r2SCAN ΔSCF on r2SCAN+rVV10 geometries run on β-Si3N4(0001) termination carrying 6.0 NH2 + 6.0 NH per nm², C atom (in C2F3O2, which has no bond to the surface; bonded to 2 O and C) of reacted CF3COOH (split into C2F3O2 (with no bond to the surface) and H (on N)), 0.67 nm⁻² coverage (remark: its lab check passed, but had no case like this; other products may be lower; less sure, as electrons probably drifted into a level that the hole pulls down) finished: core-level C 1s binding energy (from the vacuum level of the adsorbate-free surface, calibrated to one measured line) = 292.39 eV
r2SCAN ΔSCF on r2SCAN+rVV10 geometries run on Si(110), with one H on each top Si atom, C atom (in C2H5; bonded to 3 H and C) of reacted C2H4 (turned into C2H5 (with H from the slab, on Si)), coverage 0.80 per nm² (remark: other products may be lower) finished: core-level C 1s binding energy (from the vacuum level of the adsorbate-free surface, calibrated to one measured line) = 289.43 eV
PBEsol ΔSCF on r2SCAN+rVV10 geometries run on α-cristobalite SiO2(101) slab with single (Q3) silanols at a coverage of 4.9 nm⁻², C atom (in C4H11NSi; bonded to 3 H and N; one of 2 alike) of the adsorbed product of the step O-SiMe2(NMe2)* + H → O-SiMe(NMe2)(CH2)* + H2 (earlier: SiMe2(NMe2)2 binds at O-H and loses NMe2 as HNMe2), 0.61 nm⁻² coverage (remark: its lab check passed, but had no case like this; the product may have lower forms) finished: core-level C 1s binding energy (from the vacuum level of the adsorbate-free surface, calibrated to one measured line) = 291.16 eV
r2SCAN ΔSCF on r2SCAN+rVV10 geometries run on AlN(0001), with NH2 on three in four of the top Al atoms and NH3 on the rest, C atom (in C4HF5; bonded to F and 2 C, and to N of the surface) of reacted hexafluorobutadiene (split into C4HF5 (with H from the slab, on N) and F (with no bond to the surface)), coverage 1.00 per nm² (remark: its lab check passed, but had no case like this; the slab has an unscreened polarization field; the slab's own field lowers the top's lines by roughly 0.55 eV against the substrate's; other products may be lower) finished: core-level C 1s binding energy (from the vacuum level of the adsorbate-free surface, calibrated to one measured line) = 292.26 eV
PBEsol ΔSCF on r2SCAN+rVV10 geometries run on clean m-HfO2(-111), C atom (bonded to 3 H and Al) of intact adsorbed AlMe2Cl, 0.76 nm⁻² coverage (remark: its lab check passed, but had no case like this) finished: core-level C 1s binding energy (from the vacuum level of the adsorbate-free surface, calibrated to one measured line) = 288.56 eV
PBEsol ΔSCF on r2SCAN+rVV10 geometries run on Mo(110) surface with a 1/2 ML (2×1) oxygen overlayer in threefold sites, C atom (bonded to O and 2 C) of intact adsorbed acetone, 0.89 nm⁻² coverage finished: core-level C 1s binding energy (from the Fermi level, calibrated to one measured line) = 285.66 eV
RPBE ΔSCF on r2SCAN+rVV10 geometries run on gaseous tetraethoxysilane (Si(OEt)4), C atom (bonded to 2 H, O and C; one of 4 alike), isolated gas-phase molecule finished: core-level C 1s binding energy (from the vacuum level, calibrated to one measured line) = 291.88 eV, core-level C 1s binding-energy shift (relative to C bonded to 4 H in gaseous CH4) = 1.04 eV
PBEsol ΔSCF on r2SCAN+rVV10 geometries run on hydroxylated α-Al2O3(0001), with 15.3 bridging OH per nm², C atom (in C4H10AlO; bonded to H, O and 2 C) of the adsorbed product of the step O-H* + AlMe2(OiPr) → O-AlMe(OiPr)* + CH4, coverage 0.73 per nm² (remark: its lab check passed, but had no case like this; the product may have lower forms) finished: core-level C 1s binding energy (from the vacuum level of the adsorbate-free surface, calibrated to one measured line) = 290.49 eV
RPBE ΔSCF on r2SCAN+rVV10 geometries run on Ru(0001)-(2×2) with 0.25 ML of O in hcp sites, C atom (bonded to 3 H and C; 5.5 Å above the adsorbate-free surface's top heavy atom; one of 3 alike) of intact adsorbed Si(OEt)4, 0.99 nm⁻² coverage (remark: its lab check passed, but had no case like this; the hole is probably overscreened in this small cell; a charge-transfer final state, so the main line may lie higher) finished: core-level C 1s binding energy (from the Fermi level, calibrated to one measured line) = 286.21 eV
RPBE ΔSCF on r2SCAN+rVV10 geometries run on bare RuAl(110) surface, C atom (bonded to 3 F, and to Ru of the surface) of intact adsorbed CF3, 1.00 nm⁻² coverage (remark: its lab check passed, but had no case like this; at best metastable, as a reacted form is lower) finished: core-level C 1s binding energy (from the Fermi level, calibrated to one measured line) = 289.10 eV
r2SCAN ΔSCF on r2SCAN+rVV10 geometries run on bare Cu(111), C atom (bonded to O and 2 C, and to Cu of the surface; C-O 1.44 Å, C-C 1.47 to 1.52 Å, C-surface Cu 2.05 Å) of intact adsorbed hexafluoroacetylacetone (enol), coverage 1.14 per nm² (remark: its lab check passed, but had no case like this) finished: core-level C 1s binding energy (from the Fermi level, calibrated to one measured line) = 285.33 eV
RPBE ΔSCF on r2SCAN+rVV10 geometries run on clean Rh(111), C atom (bonded to 3 H and N; one of 2 alike) of intact adsorbed HNMe2, 1.01 nm⁻² coverage (remark: its lab check passed, but had no case like this) finished: core-level C 1s binding energy (from the Fermi level, calibrated to one measured line) = 285.54 eV